DFT results

r2SCAN meta-GGA predicts that hexagonal LaSH (space group P-6m2, hexagonal) has a hole mass (harmonic mean over directions) of 0.466 m_e.
r2SCAN+rVV10 predicts that Pb3CdSSe3 (space group Imm2) has a hole mass (harmonic mean over directions) of 0.234 m_e.